Calculated properties

Q: What does transition-state theory on optB88-vdW//r²SCAN+rVV10 (no better than guessing on published processes) give for the initial uptake of bis(cyclopentadienyl)cobalt after the inhibitor aniline (100 Pa; a layer with a one-molecule gap in each cell wherever it stays) on clean Co(0001) surface versus an a-SiO2 surface with 4.1 OH groups per nm² (precursor pressure of 10 Pa) (remark: r2SCAN+rVV10 missed its lab check on sticking probabilities; first steps on ideal surfaces, not a film's selectivity; one patch of a glass that a learned potential made; the slab has a lower form; this approach missed its lab check on selectivity; uptake on Co(0001) is rough)?
A: The log10(R_Co(0001)/R_SiO2) for uptake at 150 °C is 7.1, the log10(R_Co(0001)/R_SiO2) for uptake at 250 °C is 5.6 and the log10(R_Co(0001)/R_SiO2) for uptake at 350 °C is 4.6.